| crystal | space group | case | functional | result |
|---|---|---|---|---|
| Cr2Mo3N8W3 | P3m1, no. 156 | tin-on-molybdenum substitution (site 2 of 3), 11.1% Sn doping | PBEsol+DMFT | maximum dynamically screened moment of a d shell in the paramagnetic state 1.117 μ_B; largest instantaneous d-shell magnetic moment 2.164 μ_B |
| CuSe4Ta4Te4 | F-43m, no. 216 | neutral missing selenium atom, 52-atom simulation cell | r²SCAN+D3(BJ) | DOS within ~0.4 eV of E_F 0.612 states/eV per atom |
| CuPt2Si2Sr(10-10) slab | P-3m1, no. 164 | d_slab = 3.6 Å | HSE | calculated band gap 0.00 eV |
| AlGa3InSb5(010) slab | Cm, no. 8 | d_slab = 8.8 Å | GAM | EA 3.76 eV |